First-principles data

Calculations on FeTiRuO6 (space group P-31c) with r2SCAN+U yield a mean Bader charge (Fe) of 2.00 e, a mean Bader charge (Ti) of 2.37 e, a mean Bader charge (Ru) of 2.11 e and a mean Bader charge (O) of -1.08 e.
Calculations on La2Ag3GaAl4 (space group P-4m2) with r²SCAN yield a mean Bader charge (La) of 1.49 e, a mean Bader charge (Ag) of -1.86 e, a mean Bader charge (Ga) of -1.14 e and a mean Bader charge (Al) of 0.94 e.
With r2SCAN+rVV10, we obtain for Th3Bi2N2 (space group C2/m) a mean Bader charge (Th) of 2.10 e, a mean Bader charge (Bi) of -1.38 e and a mean Bader charge (N) of -1.77 e.
With r²SCAN, we obtain for La2Y3Co (space group P-1) a mean Bader charge (La) of 0.25 e, a mean Bader charge (Y) of 0.68 e and a mean Bader charge (Co) of -2.55 e.
With r²SCAN, we obtain for NaCm(SeO4)2 (space group P-1) a mean Bader charge (Na) of 0.91 e, a mean Bader charge (Cm) of 2.29 e, a mean Bader charge (Se) of 2.98 e and a mean Bader charge (O) of -1.15 e.
Calculations on Y3Mg2AgAu3 (space group Amm2) with r²SCAN yield a mean Bader charge (Y) of 1.71 e, a mean Bader charge (Mg) of 1.43 e, a mean Bader charge (Ag) of -0.73 e and a mean Bader charge (Au) of -2.42 e.
Calculations on LGS (space group P3) with r²SCAN yield a mean Bader charge (La) of 2.23 e, a mean Bader charge (Ga) of 1.96 e, a mean Bader charge (Si) of 3.30 e and a mean Bader charge (O) of -1.41 e.
With r²SCAN, we obtain for BaMg2Zr2O7 (space group I4/mmm) a mean Bader charge (Ba) of 1.58 e, a mean Bader charge (Mg) of 1.75 e, a mean Bader charge (Zr) of 2.64 e and a mean Bader charge (O) of -1.48 e.